crystal; space group; method; result
orthorhombic YO(NO3); Aem2; r2SCAN+rVV10; "field gradient Vzz (Y) 5.25 ×10²¹ V/m²; field gradient's asymmetry (Y) 0.02; field gradient Vzz (N) 1.23 ×10²¹ V/m²; field gradient's asymmetry (N) 0.60; quadrupole coupling size (N) 0.609 MHz; highest NQR line (N) 0.548 MHz"
monoclinic PdZrSe2; P21/c; r2SCAN+rVV10; "field gradient Vzz (Zr) -8.40 ×10²¹ V/m²; field gradient's asymmetry (Zr) 0.98; quadrupole coupling size (Zr) 35.8 MHz; highest NQR line (Zr) 9.48 MHz"
orthorhombic RbH2SBr; Pmma; r2SCAN+rVV10; "field gradient Vzz (Rb) 4.15 ×10²¹ V/m²; field gradient's asymmetry (Rb) 0.12; quadrupole coupling size (Rb) 13.4 MHz; highest NQR line (Rb) 6.71 MHz; field gradient Vzz (H) 1.87 ×10²¹ V/m²; field gradient's asymmetry (H) 0.15"
monoclinic Rb2WO4; C2/m; r²SCAN; "field gradient Vzz (W) -6.26 ×10²¹ V/m²; field gradient's asymmetry (W) 0.66"
trigonal CsTlTiF6; P312; r²SCAN; "field gradient Vzz (Cs) 1.11 ×10²¹ V/m²; field gradient's asymmetry (Cs) 0.00; quadrupole coupling size (Cs) 0.092 MHz; highest NQR line (Cs) 0.020 MHz; field gradient Vzz (Tl) 10.4 ×10²¹ V/m²; field gradient's asymmetry (Tl) 0.00"
tetragonal RbAlF4; P4/mmm; r²SCAN; "field gradient Vzz (Rb) 1.17 ×10²¹ V/m²; field gradient's asymmetry (Rb) 0.00; quadrupole coupling size (Rb) 3.76 MHz; highest NQR line (Rb) 1.88 MHz; field gradient Vzz (Al) -2.65 ×10²¹ V/m²; field gradient's asymmetry (Al) 0.00"
monoclinic K3ErSc2S6; C2/m; r²SCAN; "field gradient Vzz (Sc) 0.50 ×10²¹ V/m²; field gradient's asymmetry (Sc) 0.03; quadrupole coupling size (Sc) 2.65 MHz; highest NQR line (Sc) 0.569 MHz"
tetragonal ZrTiAs; I4/mmm; r²SCAN; "field gradient Vzz (Zr) -5.99 ×10²¹ V/m²; field gradient's asymmetry (Zr) 0.00; quadrupole coupling size (Zr) 25.5 MHz; highest NQR line (Zr) 7.65 MHz; field gradient Vzz (Ti) -3.03 ×10²¹ V/m²; field gradient's asymmetry (Ti) 0.04"